Calculated properties

strontium lead oxide (SrPbO2) [P21/m] was studied in DD-r2SCANH with spin-orbit coupling, where its calculated band gap equals 3.9 eV.